Calculated properties

1. T-phase (P42/nmc) ZrO₂ (110) film with 2 layers of metal ions and vacuum on both sides, indexed on a 3.6 × 3.6 × 5.2 Å cell, with 2 H2O taken up on each face per 26 Å² cell: r²SCAN+rVV10 (remark: the same calculation in HSE06 missed its lab check; sensitive to the arrangement of H; the k-mesh can miss a band edge) average bulk-referenced IP of the two surfaces 6.04 eV
2. beta-silicon nitride, antimony substituting for silicon (Sb_Si): DD-RSH-CAM (remark: a charge may not be stable; an unsure finite-size correction; the carriers may be the host's own; this method missed its lab check) (-3/-5) transition level above the valence band 6.60 eV, (-3/-5) transition level below the conduction band 0.28 eV
3. trinickel aluminide (Ni₃Al) [Pm-3m, #221], oxygen interstitial defect (Oᵢ), most stable site, O next to 4 Ni and 2 Al: r2SCAN (remark: run without spin, though r2SCAN would give the crystal moments) d_min(O-Ni) 1.91 Å, d_min(O-Al) 1.91 Å, O offset from the nearest ideal Ni position 1.76 Å
4. zirconium (Zr) [P6₃/mmc, #194], intrinsic I2 fault on the (0001) plane, under 3% tensile strain along the plane's normal, counting the work against that constant stress: r2SCAN (remark: not checked against measurements) planar fault energy 264 mJ/m²
5. otherwise clean Si₀.₅Ge₀.₅(001)-(2×1) coherently strained to Si (−2.0% strain), reaction GeH2* → GeH* + H* (decomposition of an adsorbed fragment; the group's H moves to a surface Ge atom that is bonded to its site) bridging neighbouring atoms of two dimers in one row (Si and Si), 2.36 nm² cell: rev-vdW-DF2//r²SCAN+rVV10 (remark: not checked against measurements; a state with two lone dangling bonds may have a lower, spin-polarized form; one random arrangement of the alloy; other bonds change too) energy of the products relative to the reactants -0.23 eV
6. the reaction Mo(CH2CHCHCH2)3(g) + 12 H2O2(g) → Mo(s) + 12 CO2(g) + 21 H2(g): ωB97M(2) with measured sublimation enthalpies (remark: the same calculation in ωB97M-V missed its lab check) 298 K reaction enthalpy -35.67 eV
7. F (interstitial) at a grain boundary in NiAl (CsCl prototype, symmetric tilt, Σ5 (310)[001]), 1.29 solute atoms per nm²: LAK + Landauer transport (remark: the same calculation in r2SCAN missed its lab check on pure metals' clean boundaries) additional specific resistance due to the solute 0.099 fΩ m², area-specific resistance 0.693 fΩ m², electron reflection coefficient R (mean) 40.9 %, ballistic Landauer conductance per unit area 0.5899 ×10¹⁵ S/m²
8. free-standing 2H-phase MoSe₂ monolayer with one Se atom replaced by NH₂: r²SCAN+rVV10 (remark: a lower bound, as the guest's own compounds aren't counted; not checked against measurements) zero-charge formation energy under molybdenum-rich conditions, with nitrogen from N₂ gas and hydrogen from H₂ gas 0.08 eV, zero-charge formation energy under selenium-rich conditions, with nitrogen from N₂ gas and hydrogen from H₂ gas 1.11 eV
9. a-In-Ga-O (In:Ga = 1:5) containing an O_i defect, at a site where it rests at charge 0 as a peroxide ion, with O bonded to Ga at 1.91 Å, Ga at 2.04 Å, and O bonded to Ga at 2.08 Å, Ga at 2.21 Å, Fermi level at the conduction band minimum, against ½O2: HSE06 (remark: a learned potential made the glass; not checked against measurements, and a related check on crystals missed; one site in one model; includes a lasting rearrangement of the glass) E_f (q = 0) 0.69 eV, E_f (q = -2) -1.74 eV
10. amorphous InGaZnO₄ with 6.9 OH per 100 Å² of surface, reaction O-H* + HfCl4 → O-HfCl3* + HCl at a full inhibitor layer of butanethiol (bound by BuSH + OH* → C4H9S* + H2O; 5.2 per nm²), less one molecule per cell,, 1.16 nm² cell: HSE06-D3(BJ)//r²SCAN+rVV10 (remark: not checked against measurements; from a constrained structure, not a true saddle; one patch of a glass that a learned potential made; the slab has a lower form; the true top may be higher) ΔE‡ relative to the separated reactants -0.39 eV, activation energy from the adsorbed state 0.66 eV, shift of the transition-state energy by the inhibitor, inhibited less uninhibited surface, each at its best site 1.50 eV
11. the third intermediate in the aqueous cleavage of the Si-N bond of Si(NHSiH3)(OSiH3)(OH)-NHSiH3 (a cluster model of silicon oxynitride) by HF with H3O⁺, 3 further explicit waters, etchant at 1 mol/L, its parts already together, associative path; at this point: adduct: ωB97M-V/SMD//B3LYP-D4 WBI(Si–N_leaving) 0.48, q_IAO(central Si) 1.89 e, leaving N atom charge (IAO) -0.94 e, WBI of the newly formed Si–F bond 0.59
12. O interstitial in amorphous In-Ga-Zn-O (In:Ga:Zn = 2:1:3), at a site where it rests at charge 0 as a peroxide ion, with O bonded to Zn at 2.01 Å, Zn at 2.01 Å, Zn at 2.05 Å, and O bonded to Zn at 1.92 Å, In at 2.20 Å, Fermi level at the conduction band minimum, against ½O2: r2SCAN (remark: a learned potential made the glass; not checked against measurements, and a related check on crystals missed; a single hole may be bound too weakly; one site in one model) E_f (q = -1) 0.01 eV
13. gaseous AlBr3(py)⁻, doublet, anion of: tribromo(pyridine)aluminium: ωB97X-D3(BJ) zero-point vibrational energy 2.500 eV
14. Li-for-Al substitution at the (10-10) 180° domain wall of wurtzite-structure AlN, the zigzag inversion boundary IDB*, charge -2, one defect per 93 Å² of wall: HSE06 on r²SCAN+rVV10 geometries (remark: not checked against measurements; uncorrected for its images' field, which can attract the wall) defect–wall interaction energy, with attraction counted as positive 0.256 eV, energy difference between the two domains (absolute value) 0.000 eV
15. wurtzite AlN [P63mc], Pb on Al's site, charge +1: r²SCAN + T-matrix (remark: not checked against measurements; the defect's scattering is probably a little low; a weak resonance can come from the cell's size) frequency of resonant phonon scattering 2.9 THz
16. dissociative ionization of gaseous IrH₂F into IrH₂ + F⁺ + 2 e⁻ by electron impact: B2GP-PLYP-D3(BJ)//ωB97X-D3(BJ) (remark: not checked against measurements) 0 K thermochemical threshold energy 21.34 eV
17. gaseous ZnH(OEt), name: ethoxohydridozinc: binary-encounter-Bethe (BEB) theory on Hartree-Fock orbitals with an ωB97M-V threshold (remark: not checked against measurements) electron collisional ionisation rate coefficient in a Maxwellian plasma with kT_e = 2 eV 2e-16 m³/s, electron collisional ionisation rate coefficient in a Maxwellian plasma with kT_e = 3 eV 1.7e-15 m³/s, electron collisional ionisation rate coefficient in a Maxwellian plasma with kT_e = 5 eV 1.1e-14 m³/s, electron collisional ionisation rate coefficient in a Maxwellian plasma with kT_e = 10 eV 6.3e-14 m³/s
18. SiH2(NMe2)2 adsorbed on fluorinated α-Al2O3(0001), with 15.3 bridging F per nm², coverage 0.73 per nm², intact: r²SCAN+rVV10 net Bader charge of the adsorbate 0.04 e, vacuum energy level shift on adsorption -0.33 eV
19. free-standing (-101) slab of monoclinic (P21/c) HfO₂ with 8 cation layers, with 1 × (O replaced by 2 Cl) on each face per 35 Å² cell: r²SCAN+rVV10 (remark: not checked against measurements; the k-mesh can miss a band edge) IP (average of both sides) 8.41 eV, electron affinity averaged over both surfaces 4.30 eV, calculated electronic band gap (counting any surface states) 4.12 eV
20. two-atom system of uncharged Mg and Ag in free space, lowest electronic state found, relative to the separate atoms: scalar-relativistic r²SCAN (remark: not checked against measurements) interaction energy ΔE_int at 0.2 Å 10227.3 eV, interaction energy ΔE_int at 0.25 Å 6277.4 eV, interaction energy ΔE_int at 0.3 Å 4126.0 eV, interaction energy ΔE_int at 0.35 Å 2873.5 eV, interaction energy ΔE_int at 0.4 Å 2059.1 eV, interaction energy ΔE_int at 0.45 Å 1483.9 eV
21. gas-phase reaction Si(CH3)3(OCH3) + SiH3OH → Si(CH3)3(OSiH3) + CH3OH, second reactant: a molecular model of a lone silanol, in its smallest model; surface modeled: silica: transition-state theory with Eckart tunneling on PBE0-D3(BJ)//ωB97X-D3(BJ) (remark: not checked against measurements) log10 k at 100 °C (high-pressure limit, k in cm³ molecule⁻¹ s⁻¹) -29.7, log10 k at 200 °C (high-pressure limit, k in cm³ molecule⁻¹ s⁻¹) -26.7, log10 k at 300 °C (high-pressure limit, k in cm³ molecule⁻¹ s⁻¹) -24.8, log10 k at 400 °C (high-pressure limit, k in cm³ molecule⁻¹ s⁻¹) -23.4
22. gaseous CoH(NHSi(OSiH3)3)Cp(CO): ωB97X-D3(BJ) μ_tot 4.12 D
23. aqueous cleavage of the Si-Si bond of SiH-Si at a corner of a ten-atom cage cut from silicon and capped with H, as on a (111) face (a cluster model of silicon) by water, 3 further explicit waters, in pure water, associative path: ωB97M-V/SMD//B3LYP-D4 (remark: this method missed its lab check) electronic energy of the post-reaction complex with respect to the separated reactants -61.5 kJ/mol
24. the reaction BH* → B* + H* on Cu(111): optB88-vdW//rev-vdW-DF2 (remark: not checked against measurements) energy of reaction with all species adsorbed separately 1.04 eV
25. antipolar Pbca phase of Hf₀.₅Zr₀.₅O₂ with Zn substituted on 6.25% of the cation sites and 3.12% of the O sites vacant for charge compensation, stress-free, one quasi-random Hf15Zr15Zn2O62 cell: HSE06 on r²SCAN+rVV10 geometries (remark: not checked against measurements) total energy difference with respect to the polar Pca2_1 polymorph -3.1 meV per formula unit
26. gaseous Ge2, name: digermanium: binary-encounter-Bethe (BEB) theory on Hartree-Fock orbitals with an ωB97M-V threshold (remark: not checked against measurements) electron collisional ionisation rate coefficient in a Maxwellian plasma with kT_e = 2 eV 1.7e-15 m³/s, electron collisional ionisation rate coefficient in a Maxwellian plasma with kT_e = 3 eV 8.4e-15 m³/s, electron collisional ionisation rate coefficient in a Maxwellian plasma with kT_e = 5 eV 3.3e-14 m³/s, electron collisional ionisation rate coefficient in a Maxwellian plasma with kT_e = 10 eV 1.1e-13 m³/s
27. the reaction Rh(Me-amd)(CO)2* → Rh(CO)2* + Me-amd* on Si-terminated MnP-type RhSi(011) (axes b < a < c), Me-amd: N,N'-dimethylacetamidinate: r²SCAN+rVV10//rev-vdW-DF2 (remark: the same calculation in rev-vdW-DF2 missed its lab check; no saddle, as the path falls straight to the products; the top lies below the separated reactants or products) maximum energy along the proposed reaction path, relative to the adsorbed reactant -0.03 eV, maximum energy along the proposed reaction path, relative to the gas-phase reactant -4.04 eV
28. α-cristobalite SiO₂(101) slab with single (Q3) silanols at a coverage of 4.9 nm⁻², O atom (in C4H10AlO4; bonded to O and Al) of the adsorbed product of the step O-AlMe(OiPr)* + O3 → O-Al(OiPr)(OOOMe)* (earlier: AlMe2(OiPr) monomer binds at O-H and loses Me as CH4), coverage 0.61 per nm²: r²SCAN on r²SCAN+rVV10 geometries (remark: the product may have lower forms) ground-state QTAIM charge of O -0.71 e
29. thermal ALD cycle RuO₄ / purge / HCOOH / purge for Ru on Ru(10-11), doses: 10 Pa for 2 s then 100 Pa for 10 s, with 5 s purges: a mean-field microkinetic model on rev-vdW-DF2 (worse than guessing on published processes) (remark: this model missed its lab check; the precursor may go on decomposing, so the real window may end far lower; the film may be impure) lowest deposition temperature within the ALD window, scanned from 50 to 400 °C 250 °C, ALD window upper limit (scan range 50–400 °C) 375 °C
30. bare Co(0001), reaction Ru(EtCp)2 → Ru(EtCp)* + EtCp* (Ru(EtCp)2 = bis(ethylcyclopentadienyl)ruthenium) at a full inhibitor layer of bis(dimethylamino)dimethylsilane (bound by SiMe2(NMe2)2 → SiC6H17N2* + ½ H2; 0.7 per nm²), 1.47 nm² cell: r²SCAN+rVV10 (remark: not checked against measurements; from a constrained structure, not a true saddle; the inhibitors move aside, over an unknown barrier) ΔE‡ relative to the separated reactants -0.56 eV, shift of the transition-state energy by the inhibitor, inhibited less uninhibited surface, each at its best site 0.06 eV
31. thermally driven ALD of NiSi₂ on (111)-oriented, Si-terminated NiSi₂ with the pulse sequence Ni(MeNC(Me)NMe)2 → Si₃H₈, doses: 10 Pa for 2 s then 100 Pa for 10 s, with 5 s purges, Me-amd: N,N'-dimethylacetamidinate: a mean-field microkinetic model on r²SCAN+rVV10//rev-vdW-DF2 (worse than guessing on published processes) (remark: this model missed its lab check; growth from the precursor alone may be false; the precursor already loosens a ligand as it lands; the model has no sink for the precursor's carbon, so any that stays limits growth; saturation is unsure, as dense layers rebuild the surface; no growth of NiSi2, with solid Si3N4 favoured; that may be false, as this functional puts deposition too far uphill) net areal density of Ni atoms added per cycle at 100 °C 0.00 atoms/nm², net areal density of Si atoms added per cycle at 100 °C 0.00 atoms/nm²
32. R3m InGaZnO₄ with 25% of the Zn atoms replaced by W (3.1×10²¹ cm⁻³), crystal with Ga and Zn in separate layers, periodic array of neutral dopants, at the undoped r2SCAN lattice, site symmetry m, no spin-orbit coupling: HSE06 on r²SCAN geometries (remark: not checked against measurements; another form is close in energy, and other methods may prefer it) EF − E_CBM of the pure host at equal electron concentration with a homogeneous compensating background charge 2.116 eV